initially bare Si(100), with buckled dimers (p(2×2)), after adsorbing 6.8 H per nm², reaction 1/2 H2(g) → H(surface), 1.18 nm² cell; HSE06//r2SCAN+rVV10 (remark: r2SCAN+rVV10 missed its lab check on metals); mean ΔE_rxn from zero up to this coverage: -1.09 eV; average reaction energy from 5.1 per nm² to this coverage: -1.12 eV
OH-bearing a-SiO₂ + 0.7 HCl(ads)/nm² in a rearranged geometry, reaction HCl(g) → HCl(surface, split or whole), cell area 1.45 nm²; RPA@PBEsol//r2SCAN+rVV10 (remark: not checked against measurements; one patch of a glass that a learned potential made); mean ΔE_rxn from zero up to this coverage: -0.34 eV
copper (111) surface, bare before adsorption, with 13.7 × 10¹⁴ F atoms/cm² adsorbed, reaction 1/2 F2(g) → F(surface), cell area 0.66 nm²; r2SCAN+rVV10 (remark: this method missed its lab check; a rebuilt layer, which a real surface needn't reach); mean ΔE_rxn from zero up to this coverage: -2.97 eV; average reaction energy from 9.1 per nm² to this coverage: -2.73 eV
rearranged configuration of F-bearing a-HfO₂ after HF adsorption at 6.7 molecules/nm², reaction HF(g) → HF(surface, split or whole), cell area 1.20 nm²; r2SCAN+rVV10 (remark: not checked against measurements; a rebuilt layer, which a real surface needn't reach; one patch of a glass that a learned potential made); mean ΔE_rxn from zero up to this coverage: -1.32 eV; average reaction energy from 5.0 per nm² to this coverage: -1.30 eV